[r²SCAN's bands fitted to HSE06's (with spin-orbit coupling)] In3AlP4 (I-42m), temperature: 900, bands: hse06, carriers: holes, doping: 19: band gap of the bands used, in HSE06 with spin-orbit coupling = 2.02 eV
[r²SCAN+rVV10, from the optical spectrum] Cu8K3S4Te2 (C2/m, #12): plasma energy of the free electrons = 1.87 eV
[DFT (r2SCAN)] Ca3SbN (Pm-3m): lattice thermal conductivity in its best direction at 300 K by the Boltzmann equation in r2SCAN = 6.62 W/(m K)
[DD-RSH-CAM with spin-orbit coupling] chalcopyrite BeP2Sn: calculated band gap = 1.64 eV
[r²SCANh] BaC2CdO6 (R-3, #148): electronic permittivity = 2.75, lowest optical vibration at Γ = -67 cm⁻¹, highest vibration at Γ, with the longitudinal shift = 1568 cm⁻¹
[r²SCAN+U with independent particles and r²SCAN+U's gap] V3MoO6 (R3): spread of the onset of absorption between polarisations = 0.03 eV, electronic permittivity by independent particles = 7.10, absorption coefficient at 589 nm = 8.96 per μm, limiting solar efficiency of a film 50 nm thick = 10.6 %
[r²SCAN with the gap of HSE06, with independent particles] Lu2Ru2O7 (Fd-3m): film's extinction coefficient k at 193 nm = 0.86, film's refractive index n at 193 nm = 2.32, thickness for an optical density of 3 at 193 nm = 121 nm
[r²SCAN+rVV10] sulphotsumoite (Bi3STe2): spin polarisation of the current, negative for the minority spin = 0.00 %, root-mean-square Fermi velocity = 2.85 10⁵ m/s, lowest plasma frequency of any direction = 0.07 eV, plasma frequency along a = 0.39 eV, plasma frequency along b = 0.39 eV, plasma frequency along c = 0.07 eV